Calculated properties

trigonal PtSeTe in P3m1 | rVV10 | mean density of states in a window of roughly ±0.4 eV centred on EF: 0.399 states/eV per atom
hexagonal TaMo3C2N2 in P-6m2 | r2SCAN | mean density of states in a window of roughly ±0.4 eV centred on EF: 0.248 states/eV per atom
tetragonal Co4Cu in I4/mmm, neutral Cu-site vacancy (VCu), cell size N_atoms = 25 | vdW-DF-cx | mean density of states in a window of roughly ±0.4 eV centred on EF: 1.195 states/eV per atom | spin polarization ratio near the Fermi energy: -66.45 % | total spin moment per cell: 32.36 Bohr magnetons | largest on-site spin moment: 1.652 Bohr magnetons
tetragonal MnFeNi2 in P4/mmm | LDA | mean density of states in a window of roughly ±0.4 eV centred on EF: 1.172 states/eV per atom | largest on-site spin moment: 2.773 Bohr magnetons
tetragonal Hf2RhAu3 in P4mm | HSE06 | mean density of states in a window of roughly ±0.4 eV centred on EF: 0.341 states/eV per atom
tetragonal Cs2AgPbCl6 in I4/m | HSE12s | mean density of states in a window of roughly ±0.4 eV centred on EF: 0.149 states/eV per atom
CaIn5O8 in F-43m, neutral Ca vacancy, 56-atom cell | r2SCAN+D3(BJ)-ATM | mean density of states in a window of roughly ±0.4 eV centred on EF: 0.040 states/eV per atom
Ti4C3Bi in R-3m, neutral Bi vacancy, 32-atom cell | PBEsol (remark: doubtful: the average over energy may be far from the value at the Fermi level itself, and can even change the other way) | mean density of states in a window of roughly ±0.4 eV centred on EF: 0.543 states/eV per atom
LaRu2Ga2B in P4/mmm | HSE06 | mean density of states in a window of roughly ±0.4 eV centred on EF: 0.244 states/eV per atom
Ta3NbW8 in P3m1, Zr substituting for Ta (next to 3 Nb and 5 W), 1 in 12 | vdW-DF3-opt1 | mean density of states in a window of roughly ±0.4 eV centred on EF: 0.521 states/eV per atom
orthorhombic Au3AgIn3Sn in Pmm2 | r2SCAN | mean density of states in a window of roughly ±0.4 eV centred on EF: 0.307 states/eV per atom
tetragonal TiMoN in P4/nmm | HSE06 | mean density of states in a window of roughly ±0.4 eV centred on EF: 0.409 states/eV per atom
L12 TiPt3 in Pm-3m | PBEsol | mean density of states in a window of roughly ±0.4 eV centred on EF: 0.748 states/eV per atom
trigonal CaIrSn in P31m, substitutional Ga impurity at the Sn site (GaSn), 1 in every 9 substituted | HSE06 | mean density of states in a window of roughly ±0.4 eV centred on EF: 0.350 states/eV per atom
PdCo3SiGe3 in Cm, Pt substituting for Pd, 1 in 4 | vdW-DF3-opt1 | mean density of states in a window of roughly ±0.4 eV centred on EF: 0.581 states/eV per atom
hexagonal Ni3Zn4 in P6_3/m, neutral interstitial C atom (C_i), cell size N_atoms = 28 | r2SCAN | mean density of states in a window of roughly ±0.4 eV centred on EF: 0.457 states/eV per atom
CaRhCu4 in F-43m, neutral Rh vacancy, 24-atom cell | r2SCAN+D3(BJ)-ATM | mean density of states in a window of roughly ±0.4 eV centred on EF: 0.381 states/eV per atom
rhombohedral BaIrRhCu in R3m, substitutional In impurity at the Ir site (InIr), 1 in every 8 substituted | r2SCAN | mean density of states in a window of roughly ±0.4 eV centred on EF: 0.596 states/eV per atom | spin polarization ratio near the Fermi energy: -26.51 % | largest on-site spin moment: 0.616 Bohr magnetons
MnRuIn2Sn2 in P4212 | BEEF-vdW | mean density of states in a window of roughly ±0.4 eV centred on EF: 0.586 states/eV per atom | spin polarization ratio near the Fermi energy: -16.22 % | largest on-site spin moment: 2.888 Bohr magnetons
tetragonal Ca2Cu3InGa4 in P-4m2 | HSE06 | mean density of states in a window of roughly ±0.4 eV centred on EF: 0.322 states/eV per atom
orthorhombic ScHfZr2 in Pnma, substitutional Ti impurity at the Zr site (TiZr) (site 2 of 2), 1 in every 16 substituted | r2SCAN | mean density of states in a window of roughly ±0.4 eV centred on EF: 0.937 states/eV per atom
rhombohedral SrRhF6 in R-3m, neutral interstitial H atom (H_i), cell size N_atoms = 24 | LDA | mean density of states in a window of roughly ±0.4 eV centred on EF: 0.639 states/eV per atom | spin polarization ratio near the Fermi energy: -29.55 % | total spin moment per cell: 1.788 Bohr magnetons | largest on-site spin moment: 0.557 Bohr magnetons
rhombohedral ordered In0.5Ga0.5S0.25Te0.75 in R3m, neutral Te-site vacancy (VTe) (next to 6 In), cell size N_atoms = 32 | PBEsol | mean density of states in a window of roughly ±0.4 eV centred on EF: 0.367 states/eV per atom
orthorhombic TaNi5 in Cmmm, substitutional Sc impurity at the Ta site (ScTa), 1 in every 6 substituted | r2SCAN | mean density of states in a window of roughly ±0.4 eV centred on EF: 0.939 states/eV per atom
tetragonal Y2TaPd9 in P4/mmm | r2SCAN | mean density of states in a window of roughly ±0.4 eV centred on EF: 0.169 states/eV per atom
Sr2AgCu3As4 in C222, Au substituting for Cu (4-fold site), 1 in 9 | PBEsol | mean density of states in a window of roughly ±0.4 eV centred on EF: 0.332 states/eV per atom
trigonal Hg2NbF6 in P-31m | r2SCAN+SOC | mean density of states in a window of roughly ±0.4 eV centred on EF: 0.089 states/eV per atom
hexagonal Cu3Sn in P6_3/mmc, substitutional Ru impurity at the Cu site (RuCu), 1 in every 18 substituted | r2SCAN | mean density of states in a window of roughly ±0.4 eV centred on EF: 0.323 states/eV per atom
CoAu2Cu3Sn6 in P3m1, Zn substituting for Cu (next to 1 Co, 1 Cu and 6 Sn), 1 in 9 | HSE06 | mean density of states in a window of roughly ±0.4 eV centred on EF: 0.350 states/eV per atom
L12 NbRu3, substitutional Si impurity at the Ru site (SiRu), 1 in every 24 substituted | r2SCAN | mean density of states in a window of roughly ±0.4 eV centred on EF: 0.982 states/eV per atom
tetragonal Sr2AuZn4Sn3 in P-4m2, neutral Sn-site vacancy (VSn) (4-fold site), cell size N_atoms = 30 | r2SCAN+SOC | mean density of states in a window of roughly ±0.4 eV centred on EF: 0.357 states/eV per atom
δ-AuSn | MS0 | mean density of states in a window of roughly ±0.4 eV centred on EF: 0.310 states/eV per atom